With PBEsol, we obtain for rhombohedral Os4Si3Ge (R3) a mean electron effective mass of 1.49 m_e. With vdW-DF3-opt1, we obtain for Ca3Ag2F8 (P2/m) a mean electron effective mass of 0.89 m_e. Calculations on orthorhombic WMoS2Se2 (Pmc2_1) with LDA yield a mean electron effective mass of 0.62 m_e. With rVV10, we obtain for triclinic SnAu2F8 (P-1) (remark: doubtful) a mean electron effective mass of 4.32 m_e. Calculations on diindium pentatelluride(II) with r2SCAN+D3(BJ) (remark: doubtful: the cells may differ in a second way, such as a distortion that only some of them made, so their differences needn't come from the stated change) yield a mean electron effective mass of 0.42 m_e. With LDA, we obtain for InSbSe3 (Cmc21) (remark: doubtful: the gap is so narrow that the bands may be inverted) a mean electron effective mass of 0.23 m_e. Calculations on tetragonal Cd4HgSe5 (I-4m2) with r2SCAN yield a mean electron effective mass of 0.07 m_e. With PBEsol, we obtain for monoclinic Cd4HgS4Se (Cm) a mean electron effective mass of 0.07 m_e. With HSEsol, we obtain for monoclinic MnPtS2O8 (C2/m) (remark: doubtful) a mean electron effective mass of 3.20 m_e. Calculations on cubic Cs2AgIrCl6 (Fm-3m) with mBEEF yield a mean electron effective mass of 0.41 m_e. Calculations on monoclinic Cd2Si2AsP3 (C2) with HISS yield a mean electron effective mass of 0.32 m_e. Calculations on a freestanding sheet of monoclinic Hf2S3Se (Pm) (2L) with r2SCAN+rVV10 (remark: doubtful) yield a mean electron effective mass of 0.44 m_e.